crystal	space group	system	theory	remark	result
corundum (Al$_2$O$_3$)	-	Ca$_{\mathrm{Al}}$-Si$_{\mathrm{Al}}$ complex, charge -1, spin 1/2, about C1 symmetry, nucleus: Si with 3 O at 1.67 to 1.75 Å, part of the defect and with the most spin	DD-PBE0 on HSE06 geometries	this charge is never the stable one; the isotropic part lacks core polarization	²⁹Si isotropic hyperfine coupling constant -2530 MHz; b(²⁹Si) (A∥ = a + 2b) -49.6 MHz
Rh(cod)Cp adsorbed on Rh(100)	-	cod: 1,5-cyclooctadiene	r2SCAN+rVV10//rev-vdW-DF2	the same calculation in rev-vdW-DF2 missed its lab check on binding energies	harmonic Gibbs free energy of adsorption at 10 Pa and 200 °C -1.09 eV; harmonic Gibbs free energy of adsorption at 10 Pa and 300 °C -0.82 eV; harmonic Gibbs free energy of adsorption at 10 Pa and 400 °C -0.55 eV
product complex of the gas-phase ligand exchange MoCp2Cl2 + Al(CH3)3 → Mo(CH3)Cp2Cl + Al(CH3)2Cl	-	singlet	PBE0-D3(BJ)//ωB97X-D3(BJ)	not checked against measurements; spin-contaminated	enthalpy relative to the separated reactants at 298 K -162.5 kJ/mol
cation-codoped polar orthorhombic HfO$_2$ containing Y (6.25% of cation sites) and Nb (6.25% of cation sites)	-	(001) film at +2% biaxial strain, one quasi-random Hf28Y2Nb2O64 cell, uniform polarization reversal with the polar and spacer layers swapping roles	r2SCAN+rVV10	this method missed its lab check; the path passes a structure below both polar states; real films switch at far lower fields	E$_c$ (intrinsic, max. path slope, forward) 23.6 MV/cm; intrinsic E$_c$ from the steepest slope of the path (backward) 34.9 MV/cm
diamond (C)	-	Ge$_{\mathrm{C}}$-H$_{\mathrm{i}}$ complex, charge +1, C1 symmetry, local vibrational mode: the 2nd highest of 2	RPBE at r2SCAN's lattice	-	ω$_{harm}$ (96-site cell, 1 k-point) 1757 1/cm
gas-phase dissociative ionization e⁻ + AsMe2(NEt2) → AsMe(NEt2)⁺ + CH3 + 2 e⁻	-	-	PBE0-D3(BJ)//ωB97X-D3(BJ)	not checked against measurements	thermochemical threshold at 0 K 8.73 eV
OH⁻-induced Ge-H bond rupture in the GeH$_2$(GeH$_3$)-H germanium cluster, with N(CH$_3$)$_4$⁺, in water	-	3 further explicit waters, etchant at 1 mol/L, its parts already together, direct path with no adduct	ωB97M-V/C-PCM//B3LYP-D4	this method missed its lab check; rough, as its top isn't a saddle; ωB97M-V's barriers for Ge and SiGe are far above those from measured etch rates	overall free-energy barrier ΔG‡ (25 °C, largest climb from the reactants or any earlier minimum) 118.4 kJ/mol; log10 of the Eyring rate constant per bond (s⁻¹) at 25 °C and 1 M preassociated etchant -7.9
gas-phase proton-transfer reaction Ga(CH$_3$)$_2$I + HI → Ga(CH$_3$)I$_2$ + CH$_4$	-	-	transition-state theory with Eckart tunneling on r2SCAN-D4//ωB97X-D3(BJ)	the same calculation in ωB97M-V missed its lab check on rates	log10 of the bimolecular rate constant in cm³/(molecule·s) at 100 °C (high-pressure limit) -16.1; log10 of the bimolecular rate constant in cm³/(molecule·s) at 200 °C (high-pressure limit) -15.5; log10 of the bimolecular rate constant in cm³/(molecule·s) at 300 °C (high-pressure limit) -15.0; log10 of the bimolecular rate constant in cm³/(molecule·s) at 400 °C (high-pressure limit) -14.7
alpha-quartz SiO$_2$	-	P$_{\mathrm{Si}}$-Zr$_{\mathrm{Si}}$ complex, charge 0, spin 1/2, about C1 symmetry, nucleus: Zr with 5 O at 1.92 to 2.76 Å, part of the defect, 3.15 Å from the atom with the most spin	hybrid DFT (HSE06)	this charge is never the stable one; the isotropic part is numerically unsure by about 3 MHz; the isotropic part lacks core polarization	isotropic ⁹¹Zr HFCC -2.07 MHz
fluorinated bixbyite Y2O3(111), with 3.1 bridging F per nm²	-	Mo atom (in ClMoO2; bonded to 2 O and Cl, and to O of the surface) of reacted MoO2Cl2 (split into ClMoO2 (on O and Y) and Cl (on Y)), coverage 0.52 per nm²	PBEsol ΔSCF on r2SCAN+rVV10 geometries	its lab check passed, but had no case like this; its calibration, in a metal, may not carry over; other products may be lower; less sure, as electrons probably drifted into a level that the hole pulls down; functionals disagree widely; less sure for a transition metal in a compound	Mo 3d5/2 binding energy (referenced to the vacuum level of the adsorbate-free surface, calibrated to one measured line) 236.93 eV
wurtzite GaN	P63mc	Fe on Ga's site next to interstitial H, net spin 5 μB at charge +1 and 4 μB at charge 0, in a metastable form at charge 0	HISS	this method missed its lab check	donor level (+1/0) above E$_v$ 1.60 eV; donor ionization energy (+1/0) 2.46 eV
InGaZnO$_4$ (amorphous)	-	Ga atom (bonded to 4 O; 3.53 Å from the defect) at an O vacancy holding one H (charge -1; as H on metal; the missing O was bonded to 3 In; nearest metals In at 1.7 Å, In at 1.8 Å, In at 2.2 Å, Zn at 3.1 Å and In at 3.2 Å)	DFT (r2SCAN)	not checked against measurements; a learned potential made the glass; it may ionize in a larger cell; metals trap two of the electrons, and in HSE06 such forms are almost never as stable as charge +1; without the cell's charged background, about 0.2 eV higher per unit of positive charge; with the core hole its sign may differ	initial-state gallium 1s core-electron binding energy minus its mean value in the film without defects -0.13 eV; defect-induced initial-state shift in the Ga 1s binding energy of the same atom -0.10 eV
4H-SiC	-	S$_{\mathrm{C}}$ defect, 4H polytype, charge +1, spin 1/2, on the hexagonal site of C, about Cs symmetry	hybrid DFT (HSE06)	-	net unpaired spin on all carbon atoms combined 0.27 electrons; net unpaired spin on all sulfur atoms combined 0.03 electrons; net unpaired spin on all silicon atoms combined 0.71 electrons
reaction RuCl2(CO)3* → RuCl2(CO)2* + CO* on Ru/Si-terminated CsCl-type RuSi(110) precovered with 10.3 H per nm²	-	0.97 nm² cell	rev-vdW-DF2	this method missed its lab check on clean surfaces' barriers	activation energy from the adsorbed reactant 0.43 eV; E$_{TS}$ relative to the gas-phase reactant -1.78 eV; E$_{TS}$(covered) − E$_{TS}$(clean), both relative to the gas phase 0.87 eV
amorphous ternary oxide containing indium and gallium in a mole ratio of 2 to 1	-	Ga atom (bonded to 5 O at 1.84 to 2.00 Å), defect-free, quenched sample 7	DFT (r2SCAN)	such values missed their lab check; a learned potential made the glass	⁷¹Ga NMR quadrupolar coupling parameter C_Q 8.9 MHz; EFG tensor asymmetry 0.40
clean Si(111)-2×2 with adatoms	-	neutral N atom on Si's site, 1.54 nm² cell	rev-vdW-DF2//r2SCAN+rVV10	r2SCAN+rVV10 missed its lab check; includes a rearrangement of the surface	energy of segregation from the sixth atomic layer into an adatom's place, negative when favourable -0.36 eV; energy change on moving the atom from the sixth atomic layer to a top-layer site that bears an adatom, negative if favourable -1.02 eV; sixth-to-top-layer segregation energy for the threefold site, negative if favorable -1.99 eV; segregation energy from the sixth atomic layer to the second atomic layer, negative if favourable -1.14 eV; ΔE$_{seg}$ from layer 6 to layer 3, negative when the atom prefers layer 3 -0.98 eV